First-principles data

We ran r2SCAN+U on NaCrF6 [Pnma] and found that its rms displacement at 298 K (F, a) is 0.175 Å, its rms displacement at 298 K (F, b) is 0.180 Å and its rms displacement at 298 K (F, c) is 0.170 Å. When holes in InSe3 [P1] is calculated with r2SCAN with spin–orbit coupling (remark: The undoped crystal's own electrons and holes change the coefficient by 10 μV/K or more up to 10¹⁹ per cm³ at 900 K, and the second set's often at heavier doping and lower temperature too. Those values, of which some even have their sign reversed, hang on the gap, and on giving electrons and holes the same relaxation time. r2SCAN usually makes a gap too narrow. HSE06 gives these bands a gap of 1.37 eV), the Seebeck coefficient at 900 K (doping 1e+18 per cm³) is -1 μV/K, the Seebeck coefficient at 900 K (doping 1e+19 per cm³) is 497 μV/K, the Seebeck coefficient at 900 K (doping 1e+20 per cm³) is 322 μV/K and the Seebeck coefficient at 900 K (doping 1e+21 per cm³) is 120 μV/K. When O 1s in Te4O9 [#148] is calculated with HSE06, the binding energy from the valence band top is 527.36 eV. When BaInGaF6 [#156] is calculated with r2SCAN, the strongest infrared line is 477 cm-1, the strongest infrared line's intensity is 503 km/mol, the total infrared intensity is 2403 km/mol and the highest polar longitudinal frequency is 524 cm-1. We ran r2SCAN+U on monoclinic Li2Mn(SO4)2 and found that its rms displacement at 298 K (S, a) is 0.084 Å, its rms displacement at 298 K (S, b) is 0.084 Å, its rms displacement at 298 K (S, c) is 0.090 Å, its rms displacement at 298 K (O, a) is 0.117 Å, its rms displacement at 298 K (O, b) is 0.110 Å and its rms displacement at 298 K (O, c) is 0.117 Å. We ran r2SCAN+rVV10 on ScOBr [Pmmn] and found that its energy of formation is -3.1 eV per atom. We ran r2SCAN+U+rVV10 on Cs3V2Br9 [#194] and found that its rms displacement along one axis at 298 K (Cs) is 0.165 Å, its rms displacement along one axis at 298 K (V) is 0.131 Å and its rms displacement along one axis at 298 K (Br) is 0.152 Å. We ran r2SCAN on Y2GeWO8 [#82] and found that its powder d is 2.31 pm/V, its largest d with pump and harmonic polarised alike is 3.15 pm/V and its Miller ratio is 0.071 pm/V. When Rb2Li14Pb3O14 [#71] is calculated with r2SCAN, the rms displacement at 298 K (Rb, a) is 0.127 Å, the rms displacement at 298 K (Rb, b) is 0.157 Å, the rms displacement at 298 K (Rb, c) is 0.130 Å, the rms displacement at 298 K (Li, a) is 0.099 Å, the rms displacement at 298 K (Li, b) is 0.116 Å and the rms displacement at 298 K (Li, c) is 0.111 Å. When Ca2TaWO6 [P21/c] is calculated with r2SCAN+U and HSE06, the static permittivity is 19. When BaO [P63/mmc] is calculated with r2SCAN, the static permittivity is 38. As measured, BaO (Fm-3m) has a static permittivity of 32.8. We ran r2SCAN on AgMoO3F [#11] and found that its highest polar longitudinal frequency is 1012 cm-1.